Computed values

reaction Ru(cymene)(tmm)* → Ru(cyclo[C(C(CH3)2)CHCHC(CH3)CHCH])(tmm)* + H* on Ru(0001) precovered with 3.8 NH per nm², 1.59 nm² cell, cymene: p-cymene, tmm: trimethylenemethane | RPBE//rev-vdW-DF2 | energy of the transition state less that on the clean surface, both relative to the gas 1.09 eV
reaction CO$_2$* → CO* + O* on Mo(321) precovered with 9.0 CO per nm², slab cell with a surface area of 1.11 nm² | rev-vdW-DF2 (remark: this method missed its lab check on clean surfaces' barriers; the layer has a lower arrangement that the search missed; the barrier may be far too high, as the path may not begin at the reactant's lowest pose; the layer rearranges into a higher form than its reference, and a lower one may exist; the search may have missed a lower arrangement of the layer) | energy of the transition state less that on the clean surface, both relative to the gas 1.23 eV